Computed values

Ni2Ge3O8(110) (C2/m), d_slab = 9.8 Å by DFT-r2SCAN => ionisation energy 6.6 eV